Simulation summary

1. GaAl3P4 (P-43m), Re on Al's site, an ordered alloy: HSE06 nearest-neighbour Re–P distance, charge state +2 2.30 angstrom, off-centre displacement of the Re atom at charge +2 0.02 angstrom, nearest-neighbour Re–P distance, charge state +1 2.30 angstrom, off-centre displacement of the Re atom at charge +1 0.01 angstrom, nearest-neighbour Re–P distance, charge state 0 2.30 angstrom, off-centre displacement of the Re atom at charge 0 0.01 angstrom